Computed values

crystal & space group & system & method & remark & result \\
\hline
4H-SiC & - & (O$_{C}$ + V$_{C}$) complex, C(h) and C(k) sites, total magnetization 1 μ_B (q = +3) and 0 μ_B (q = +2) & HISS & one charge is never the lowest (negative U); the pair isn't bound at some charges & mass-weighted displacement ΔQ between the charge states (+3/+2) 1.41 amu^½ Å; largest displacement of an atom between the charge states (+3/+2) 0.15 Å \\
AlN(10$\bar{1}$0) passivated with one NH$_{2}$ group on every outermost Al and one H atom on every outermost N & - & band of the scissor of NH2 bonded to Al (the lower in wavenumber of 2 such; 2 modes per cell) at the reacting site after the step N-H* + N-Hf(NH2)3* → (N)2Hf(NH2)2* + NH3 (earlier: HfCl4 binds at N-H and loses Cl as HCl, then NH3 replaces the grafted group's Cl with NH2, releasing HCl (three times)), 0.9 nm² supercell & r²SCAN+rVV10 & not checked against measurements; the product may have lower forms & infrared intensity (per cell, field normal to the surface) 42 km/mol \\
monoclinic ZrO2 & P21/c & W on Zr's site & DFT (r2SCAN) & the spin is unsure & unpaired electrons (charge -3) 1 \\
orthorhombic nickel silicide (Ni$_{2}$Si) & Pnma, orthorhombic & Cl at a vacancy trap on the Si sublattice, chlorine absorbed from gaseous Cl$_{2}$ at a site bordered by 9 Ni, counting the cost of creating the vacancy by moving one Si to its elemental phase & PBEsol on rescaled r²SCAN geometries & not checked against measurements & solution energy (without zero-point energy) 3.68 eV; solution energy (with zero-point energy from r2SCAN) 3.70 eV \\
monoclinic As$_{2}$Se$_{3}$ & C2/m, monoclinic & Be$_{As}$, 4i site, CN = 6 (Se), d$_{avg}$ = 2.68 Å, each μ equal to that of the pure element & r²SCAN+rVV10 with HSE06 band edges & not checked against measurements & formation energy with Fermi level in mid gap -0.93 eV; most stable charge with Fermi level in mid gap -1 e \\
amorphous Ga-Zn oxide (Ga:Zn = 1:1) & - & O atom (bonded to 1 Ga and 2 Zn; 3.08 Å from the defect) at interstitial H (charge -1; as H on metal; nearest metals Zn at 1.7 Å, Zn at 1.7 Å, Zn at 3.2 Å, Ga at 3.3 Å and Ga at 3.3 Å) & DFT (r2SCAN) & not checked against measurements; a learned potential made the glass; usually not the lowest form at this charge; without the cell's charged background, about 0.2 eV higher per unit of positive charge; with the core hole its sign may differ & initial-state O 1s binding-energy shift (relative to its element's mean in the defect-free film) -0.36 eV; initial-state O 1s binding-energy shift (relative to the same atom without the defect) 0.14 eV \\
the reaction HCOOH* → HCOO* + H* on Ir(211) precovered with 9.1 CO per nm² & - & 1.09 nm² cell & RPBE//rev-vdW-DF2 & any barrier to entering the layer is left out & energy of the transition state relative to the gas-phase reactant 1.24 eV \\
W at the coincidence interface of Mo(110) with two sheets of graphene & - & one solute atom per 1.12 nm², matched at 16:22 surface cells, rotated by 6.2°, graphene strained by -0.1% and -2.6% & r²SCAN+rVV10 & the same calculation in r2SCAN missed its lab check; an idealized interface, with no sites tried inside the graphene & Rice-Wang change in the work of separation per solute atom (negative if embrittling) (solute on the Mo fracture surface) 0.01 eV; change in the work of separation per area (solute on the Mo fracture surface) 0.00 J/m² \\